Computed values

a P vacancy near the interface of Al2O3 on In-terminated InP(001), 1.9 Å into the InP from interface 2, the lower cation-terminated (001) face of InP against Al2O3, at a site bonded to 4 In by DFT-HSE06 (remark: one site in one model; one charge is only metastable; includes a wider rearrangement of the stack; this method missed its lab check; includes rebonding) -> ET,vert(-1→0) − EV(InP) 0.88 eV, Franck-Condon shift in the final state of the -1 → 0 charge transition 1.01 eV, mass-weighted displacement ΔQ between charge states 0 and -1 32.2 amu^½ Å
near-interface V_P at the HfO2/InP(001) interface, In-terminated, 2.0 Å into the InP from interface 2, the lower cation-terminated (001) face of InP against HfO2, at a site bonded to 4 In by DFT-HSE06 (remark: one site in one model; a metastable level; this method missed its lab check) -> ET,vert(+2→+1) − EV(InP) 0.96 eV, Franck-Condon shift in the final state of the +2 → +1 charge transition 0.70 eV, ET,vert(+1→+2) − EV(InP) -0.29 eV, Franck-Condon shift in the final state of the +1 → +2 charge transition 0.54 eV, mass-weighted displacement ΔQ between charge states +2 and +1 9.3 amu^½ Å